{"formula": "monoclinic HfO2", "sg": "P21/c", "case": "Mg on Hf's site next to W on Hf's site, charge +1, spin 1/2, about C1 symmetry, nucleus: W with 7 O at 1.80 to 2.24 Å, part of the defect, 3.7 Å from the atom with the most spin", "xc": "hybrid DFT (HSE06)", "remark": "this charge is never the stable one", "net spin on the atom (in its Voronoi cell) [electrons]": -0.001, "net d spin on the atom (in its PAW sphere) [electrons]": -0.001}
{"formula": "C", "sg": "Fd-3m", "case": "Co on C's site, charge -1, spin 1, about C3v symmetry, nucleus: Co with 4 C at 1.76 Å, part of the defect and with the most spin", "xc": "r2SCAN on HSE06 geometries", "net spin on the atom (in its Voronoi cell) [electrons]": 1.147}
{"formula": "beta-silicon carbide", "case": "Cu dopant on a Si site, 3C polytype, charge -1, spin 1, about C3v symmetry, nucleus: Si with 4 C at 1.82 to 1.90 Å, 3.03 Å from the atom with the most spin, mean of 3 alike", "xc": "hybrid DFT (HSE06)", "net spin on the atom (in its Voronoi cell) [electrons]": 0.007, "net s spin on the atom (in its PAW sphere) [electrons]": 0.001, "net p spin on the atom (in its PAW sphere) [electrons]": 0.003, "net d spin on the atom (in its PAW sphere) [electrons]": 0.002}
{"formula": "silicon-I", "case": "substitutional W, charge -1, spin 1/2, about D2d symmetry, nucleus: Si with 4 Si at 2.35 to 2.36 Å, 3.87 Å from the atom with the most spin, mean of 4 alike", "xc": "DD-PBE0 on HSE06 geometries", "net spin on the atom (in its Voronoi cell) [electrons]": 0.019}
{"formula": "quartz (silica)", "sg": "P3₂21", "case": "Al–Li defect pair (Al_Si–Liᵢ), charge -1, spin 1/2, about C1 symmetry, nucleus: Al with 4 O at 1.70 to 1.76 Å and 1 Li at 2.56 Å, part of the defect, 5.06 Å from the atom with the most spin", "xc": "r2SCAN on HSE06 geometries", "remark": "this charge is never the stable one", "net spin on the atom (in its Voronoi cell) [electrons]": 0.000}
{"formula": "HZO", "sg": "Pc", "case": "N–Si defect pair (N_O–Si_Hf), polar orthorhombic phase, Hf and Zr in alternate (001) planes, charge 0, spin 1/2, on the O site with 2 Hf and 1 Zr at a mean 2.11 Å, about C1 symmetry, nucleus: O with 2 Zr at 2.01 to 2.15 Å and 1 Hf at 2.17 Å, 2.91 Å from the atom with the most spin", "xc": "r2SCAN on HSE06 geometries", "remark": "this charge is never the stable one", "net spin on the atom (in its Voronoi cell) [electrons]": 0.016}
{"formula": "C-type yttrium oxide", "case": "Bi dopant on an Y site, charge +1, spin 1/2, on the Y site with 6 O at a mean 2.28 Å, about S6 symmetry, nucleus: Bi with 6 O at 2.25 to 2.26 Å, part of the defect and with the most spin", "xc": "hybrid DFT (HSE06)", "remark": "this charge is never the stable one", "net spin on the atom (in its Voronoi cell) [electrons]": 0.182, "net s spin on the atom (in its PAW sphere) [electrons]": 0.234, "net p spin on the atom (in its PAW sphere) [electrons]": -0.044, "net d spin on the atom (in its PAW sphere) [electrons]": -0.001}
{"formula": "wurtzite GaN", "sg": "P63mc", "case": "Mn on Ga's site next to a vacancy of Ga, charge +1, spin 2, about C1 symmetry, nucleus: Mn with 4 N at 1.68 to 1.86 Å, part of the defect and with the most spin", "xc": "hybrid DFT (HSE06)", "remark": "a state with opposed spins is lower; the ground state is unsure", "net spin on the atom (in its Voronoi cell) [electrons]": 2.189, "net s spin on the atom (in its PAW sphere) [electrons]": 0.015, "net p spin on the atom (in its PAW sphere) [electrons]": 0.002, "net d spin on the atom (in its PAW sphere) [electrons]": 2.139}
{"formula": "zinc-blende gallium phosphide", "sg": "F4̄3m", "case": "O–Si defect pair (O_P–Si_Ga), charge +1, spin 1/2, about Cs symmetry, nucleus: Ga with 3 P at 2.33 to 2.36 Å, with the most spin, mean of 2 alike", "xc": "PBEsol on HSE06 geometries", "remark": "this charge is never the stable one", "net spin on the atom (in its Voronoi cell) [electrons]": 0.210}
{"formula": "monoclinic zirconia", "sg": "P2₁/c", "case": "La–La defect pair (La_Zr–La_Zr), charge -1, spin 1/2, about C1 symmetry, nucleus: La with 7 O at 2.21 to 2.54 Å, part of the defect, 2.54 Å from the atom with the most spin", "xc": "DD-PBE0 on HSE06 geometries", "remark": "this charge is never the stable one", "net spin on the atom (in its Voronoi cell) [electrons]": 0.004}
{"formula": "hexagonal La2O3", "sg": "P-3m1", "case": "Si on La's site next to a vacancy of La, charge -1, spin 1/2, about C1 symmetry, nucleus: La with 7 O at 2.35 to 2.99 Å, 4.15 Å from the atom with the most spin", "xc": "hybrid DFT (HSE06)", "remark": "this charge is never the stable one", "net spin on the atom (in its Voronoi cell) [electrons]": 0.000, "net p spin on the atom (in its PAW sphere) [electrons]": 0.001, "net d spin on the atom (in its PAW sphere) [electrons]": -0.001}
{"formula": "sapphire (alumina)", "case": "Rh in an interstitial position, charge +2, spin 1/2, about Ci symmetry, nucleus: Rh with 6 O at 2.01 to 2.16 Å and 2 Al at 2.27 to 2.28 Å, part of the defect and with the most spin", "xc": "r2SCAN on HSE06 geometries", "net spin on the atom (in its Voronoi cell) [electrons]": 0.705}
{"formula": "zinc-blende gallium arsenide", "sg": "F4̄3m", "case": "W in an interstitial position, charge +2, spin 1, about C3v symmetry, nucleus: Ga with 4 As at 2.44 to 2.50 Å, 4.69 Å from the atom with the most spin, mean of 3 alike", "xc": "hybrid DFT (HSE06)", "net spin on the atom (in its Voronoi cell) [electrons]": -0.001, "net s spin on the atom (in its PAW sphere) [electrons]": -0.001, "net p spin on the atom (in its PAW sphere) [electrons]": -0.004, "net d spin on the atom (in its PAW sphere) [electrons]": 0.002}
{"formula": "beta-gallium oxide", "case": "Li–H defect pair (Li_Ga–Hᵢ), charge 0, spin 1/2, on the Ga site with 4 O at a mean 1.84 Å, about C1 symmetry, nucleus: Ga with 4 O at 1.83 to 1.86 Å, 3.28 Å from the atom with the most spin", "xc": "r2SCAN on HSE06 geometries", "net spin on the atom (in its Voronoi cell) [electrons]": -0.002}
{"formula": "beta-silicon nitride", "case": "Hf–Mg defect pair (Hf_Si–Mg_Si), charge -1, spin 1/2, about Cs symmetry, nucleus: Si with 4 N at 1.69 to 1.72 Å, 1.69 Å from the atom with the most spin", "xc": "r2SCAN on HSE06 geometries", "net spin on the atom (in its Voronoi cell) [electrons]": 0.006}
{"formula": "wurtzite aluminum nitride", "sg": "P6₃mc", "case": "Ti–Y defect pair (Ti_Al–Y_Al), charge -1, spin 1, about Cs symmetry, nucleus: Y with 5 N at 2.12 to 2.80 Å, part of the defect, 3.11 Å from the atom with the most spin", "xc": "DD-PBE0 on HSE06 geometries", "net spin on the atom (in its Voronoi cell) [electrons]": 0.057}
{"formula": "hafnium silicate", "sg": "I4₁/amd", "case": "F–vacancy defect pair (F_O–V_Hf), charge 0, spin 1/2, about C1 symmetry, nucleus: Hf with 8 O at 2.11 to 2.27 Å, 4.17 Å from the atom with the most spin", "xc": "DD-PBE0 on HSE06 geometries", "remark": "this charge is never the stable one", "net spin on the atom (in its Voronoi cell) [electrons]": 0.000}
{"formula": "rutile tin dioxide", "sg": "P4₂/mnm", "case": "Ca dopant on a Sn site, charge 0, spin 1, about C2v symmetry, nucleus: Sn with 6 O at 2.06 to 2.07 Å, 3.63 Å from the atom with the most spin, mean of 2 alike", "xc": "DD-PBE0 on HSE06 geometries", "net spin on the atom (in its Voronoi cell) [electrons]": 0.000}
{"formula": "zinc-blende SiGe", "case": "Ir dopant on a Si site, an ordered alloy, charge 0, spin 1/2, about C3v symmetry, nucleus: Si with 4 Ge at 2.40 Å, 6.9 Å from the atom with the most spin, mean of 3 alike", "xc": "r2SCAN on HSE06 geometries", "net spin on the atom (in its Voronoi cell) [electrons]": 0.003}
{"formula": "rutile titanium dioxide", "case": "Tc dopant on a Ti site, charge -2, spin 3/2, about Cs symmetry, nucleus: Ti with 6 O at 1.87 to 2.02 Å, 3.56 Å from the atom with the most spin", "xc": "r2SCAN on HSE06 geometries", "remark": "this charge is never the stable one", "net spin on the atom (in its Voronoi cell) [electrons]": 0.150}